DFT results

amorphous InGaZnO4 (cooled at 270 K/ps), O atom (bonded to 3 In; 4.00 Å from the defect) at an O vacancy (charge +2; the missing O was bonded to 1 In, 1 Ga and 2 Zn; nearest metals Ga at 2.2 Å, In at 2.4 Å, Zn at 2.7 Å, Zn at 2.9 Å and Ga at 3.3 Å) by HSE06 on r2SCAN geometries (remark: such values missed their lab check; a learned potential made the glass) => NQCC C_Q for ¹⁷O 4.05 MHz
amorphous In-Ga-Zn-O (In:Ga:Zn = 4:2:3), O atom (bonded to 2 In and 1 Ga; 2.64 Å from the defect) at interstitial H (charge -1; as a hydroxyl; nearest metals In at 2.6 Å, In at 2.7 Å, In at 3.0 Å, Zn at 3.0 Å and In at 3.2 Å) by r²SCAN (remark: such values missed their lab check; a learned potential made the glass; metals trap two of the electrons, and in HSE06 such forms are almost never as stable as charge +1) => NQCC C_Q for ¹⁷O 5.72 MHz, η (EFG) 0.24
amorphous In-Ga-Zn oxide (In:Ga:Zn = 5:1:3), O atom (bonded to 3 In and 1 Zn; 3.52 Å from the defect) at interstitial H (charge -1; as H on metal; nearest metals Zn at 1.7 Å, In at 2.0 Å, In at 3.0 Å, Zn at 3.1 Å and In at 3.5 Å) by r²SCAN (remark: such values missed their lab check; a learned potential made the glass; usually not the lowest form at this charge) => NQCC C_Q for ¹⁷O 0.67 MHz, η (EFG) 0.55